{"formula": "K₂LiAg₃V₂O₈", "sg": "No. 81", "case": "biaxially strained by -1% in the (001) plane", "xc": "GW (G₀W₀@r²SCAN)", "calculated VBM–CBM gap [eV]": 3.4}
{"formula": "K3BrI2", "sg": "Imm2", "xc": "HSE06 hybrid DFT", "calculated VBM–CBM gap [eV]": 4.9}
{"formula": "ε1-copper germanide", "sg": "No. 59", "xc": "optB88-vdW", "calculated VBM–CBM gap [eV]": 0.0}
{"formula": "Ni₈CuRhAl₁₀", "sg": "No. 139", "case": "biaxially strained by +3% in the (001) plane", "xc": "PBEsol+DMFT", "calculated VBM–CBM gap [eV]": 0.0}